Computed values

r²SCAN on HSE06 geometries predicts that a zinc–iron defect pair (Zn_Si–Fe_i) in Si (charge -1, spin 3/2, about C3v symmetry, nucleus: Fe with 1 Zn at 2.46 Å and 9 Si at 2.46 to 2.81 Å, part of the defect and with the most spin) (remark: transition-metal guests' couplings missed their lab check; the orbital term is left out, and may be large) has an isotropic ⁵⁷Fe hyperfine coupling a of -8.68 MHz and an axial ⁵⁷Fe hyperfine coupling b (A∥ = a + 2b) of 2.82 MHz.
LAK on r²SCAN geometries gives an O atom (bonded to 3 Ga; 2.85 Å from the defect) at an O vacancy holding two H (charge 0; as two H on metals; the missing O was bonded to 3 Ga; nearest metals Ga at 1.9 Å, Ga at 2.0 Å, Ga at 2.4 Å, Ga at 3.3 Å and Ga at 3.4 Å) in amorphous Ga-Zn oxide (Ga:Zn = 2:1) (remark: such values missed their lab check; a learned potential made the glass) a quadrupole coupling C_Q of ¹⁷O of 5.53 MHz.